Computed values

Task: estimate the HSE06 result for trigonal Sr3Ti2ZrO9 [P-3m1, trigonal] (-1.2% biaxial strain in the (0001) plane).
Answer: computed band gap 3.73 eV